Simulation summary

In-substituted Al0.83Sc0.17N in the rocksalt structure (In cation-site fraction 2.08%), zero external stress, random alloy modelled by one Al39Sc8InN48 SQS by DFT-LDA (remark: not checked against measurements) → lattice parameter a 4.113 angstrom
rutile-type TiO2 with 2 substitutional Y on the Ti sublattice and 1 vacancy on the O sublattice per 8-formula-unit cell, lowest-energy configuration found, (110) film under +2% biaxial strain, space group Imm2, ideal rutile axes with a ≤ b by DFT-LDA (remark: not checked against measurements; for one orientation of the dopants) → lattice parameter a 4.706 angstrom, cell parameter along the b axis 4.706 angstrom, lattice parameter c 3.167 angstrom, V/f.u. 35.00 Å^3, largest cell-angle deviation Δθ_max from 90° 3.8 °
NiAs-type SnAu by GGA-PBEsol → lattice parameter a 4.3328 angstrom, lattice parameter c 5.552 angstrom [experimental value: a = 4.31, c = 5.5 Å (NiAs type, composition may deviate from nominal)]
Si-substituted Al0.75Sc0.25N in the rocksalt structure (cation-site occupancy: 6.25% Si, 2.08% compensating vacancies), zero external stress, random alloy modelled by one Al32Sc12Si3N48 SQS by r²SCAN+rVV10 (remark: not checked against measurements) → lattice parameter a 4.162 angstrom
Mg-Ta co-doped wurtzite AlN with 25% Mg and 12.5% Ta on the cation sites, (0001) film, +1% biaxial strain, one Al30Mg12Ta6N48 SQS by DFT-LDA (remark: not checked against measurements) → lattice parameter a 3.233 angstrom, lattice constant c 4.944 angstrom
polar orthorhombic (Pca21) Hf0.5Zr0.5O2 with Al on 12.5% of the cation sites, Ge on 6.25% of the cation sites and compensating vacancies on 3.12% of the O sites, stress-free, one quasi-random Hf13Zr13Al4Ge2O62 cell by DFT-LDA (remark: not checked against measurements; the polar phase is strongly distorted) → lattice parameter a 5.203 angstrom, unit-cell edge b 4.929 angstrom, lattice constant c 5.004 angstrom
Ta (No. 229) by RPBE → lattice parameter a 3.339 angstrom [experimental value: a = 3.3 Å (bcc, bulk)]
rock-salt ScSb by r²SCAN (remark: without dispersion, so weakly bound layers or chains may lie too far apart) → lattice parameter a 5.882 angstrom [experimental value: a = 5.86 Å (rock-salt)]